formula & space group & case & method & remark & bulk modulus [GPa] & measured \\
\hline
alpha-GeTe & R3m & on the r2SCAN+rVV10 structure & AFQMC, under hydrostatic pressure & in a supercell of 8 atoms, carried to the infinite crystal by the RPA & 35 & bulk modulus = 49.9 GPa \\
Na & Im-3m & - & LAK & - & 8 & bulk modulus = 6.8 GPa (300 K) \\